* Ag5Al7 (Pm), neutral Ag vacancy (site 3 of 4), 24-atom cell, Al-rich: hybrid DFT (HSE06) (remark: doubtful: it includes the strain energy of another functional's geometry) ΔEf 0.54 eV
* trigonal In4Al2As5Sb (#156), neutral In-on-As antisite (site 1 of 5), 36 atoms per supercell, pure elements as reference: DFT (PBEsol) ΔEf 2.40 eV
* V6CrGe (Pm-3), neutral V vacancy, 32-atom cell, from the pure elements: hybrid DFT (HSE06) (remark: doubtful: it includes the strain energy of another functional's geometry) ΔEf 3.32 eV
* cubic ZrCoZnIn (#216), neutral Zn-on-Zr antisite, 32 atoms per supercell, pure elements as reference: r²SCAN+rVV10 ΔEf 1.31 eV
* monoclinic Li2MnZrSe4 (#10), neutral Mn monovacancy, 32 atoms per supercell, pure elements as reference: hybrid DFT (HSE06) (remark: not the ground state; doubtful: it includes the strain energy of another functional's geometry) ΔEf 3.41 eV
* cubic LiMoOsAl (#216), neutral Mo-on-Os antisite, 32 atoms per supercell, pure elements as reference: optB88-vdW (remark: doubtful: it includes the strain energy of another functional's geometry) ΔEf 1.84 eV
* orthorhombic BaCaAu10 (#47), neutral Au monovacancy (site 2 of 5), 24 atoms per supercell, pure elements as reference: DFT (PBEsol) ΔEf 0.95 eV
* monoclinic BaLaF5 (#15), neutral F monovacancy (3-fold site), 28 atoms per supercell, pure elements as reference: optB88-vdW (remark: doubtful: it includes the strain energy of another functional's geometry) ΔEf 6.89 eV
* hexagonal Ti2MoAlC2 (#186), neutral Al-on-Ti antisite (3-fold site), 48 atoms per supercell, pure elements as reference: DFT (PBEsol) ΔEf 1.89 eV
* orthorhombic Y2FeIrGa4 (#38), neutral Ir-on-Y antisite (next to 2 Fe, 10 Ga, 3 Ir and 2 Y), 32 atoms per supercell, pure elements as reference: DFT (PBEsol) (remark: not the ground state) ΔEf 2.57 eV
* monoclinic In3GaAl4As8 (#6), neutral In-on-Al antisite (site 2 of 4), 32 atoms per supercell, pure elements as reference: DFT (r2SCAN) ΔEf 0.51 eV
* rhombohedral PtAgF6 (#148), neutral Ag-on-Pt antisite, 32 atoms per supercell, pure elements as reference: PET-MAD-S 1.6 (machine-learned potential) ΔEf 2.19 eV
* stillwellite-type BaBAsO5, neutral O monovacancy (next to 1 As), 24 atoms per supercell, pure elements as reference: revTPSS (remark: doubtful: it includes the strain energy of another functional's geometry) ΔEf 1.76 eV
* tetragonal CoPt9Cu2 (#123), neutral Pt monovacancy (site 3 of 4), 48 atoms per supercell, pure elements as reference: DFT (r2SCAN) (remark: doubtful: the run may have ended in a false, metastable or unconverged electronic or spin state) ΔEf 1.72 eV
* hexagonal TaNbInC (#187), neutral C monovacancy, 32 atoms per supercell, pure elements as reference: hybrid DFT (HSE06) (remark: doubtful: it includes the strain energy of another functional's geometry) ΔEf 2.49 eV
* Ga6AlSb7 (Cm), neutral Sb-on-Ga antisite (site 4 of 6), 42-atom cell, from the pure elements: SevenNet-0+D3(BJ) (machine-learned potential) ΔEf 0.96 eV
* KYIn2I6 (R3), neutral In vacancy (site 2 of 2), 30-atom cell, from the pure elements: r²SCAN+D3(BJ) (remark: doubtful: it includes the strain energy of another functional's geometry) ΔEf 1.06 eV
* orthorhombic SnGeTe2 (#43), neutral Sn-on-Ge antisite, 32 atoms per supercell, pure elements as reference: DFT (r2SCAN) ΔEf -0.46 eV
* tetragonal AuGeP2 (#122), neutral Ge-on-P antisite, 32 atoms per supercell, pure elements as reference: WC (remark: doubtful: it includes the strain energy of another functional's geometry) ΔEf 0.20 eV
* hexagonal HfPdGe (#186), neutral Hf monovacancy, 36 atoms per supercell, pure elements as reference: hybrid DFT (HSE06) (remark: doubtful: it includes the strain energy of another functional's geometry) ΔEf 3.55 eV
* trigonal In2GeSTe2 (#156), neutral Te monovacancy (next to 6 In), 24 atoms per supercell, pure elements as reference: DFT (LDA) (remark: doubtful: it includes the strain energy of another functional's geometry) ΔEf 1.22 eV
* orthorhombic W5Mo3 (#25), neutral W monovacancy (site 1 of 5), W-rich case, periodic cell with 32 atoms: hybrid DFT (HSE06) (remark: doubtful: it includes the strain energy of another functional's geometry) ΔEf 4.11 eV
* In5AsSb4 (Cm), neutral Sb vacancy (site 2 of 2), 30-atom cell, from the pure elements: DFT (PBEsol) ΔEf 2.25 eV
* rhombohedral Mg3Ni2In2 (#166), neutral In monovacancy, 28 atoms per supercell, pure elements as reference: hybrid DFT (HSE06) (remark: doubtful: it includes the strain energy of another functional's geometry) ΔEf 1.83 eV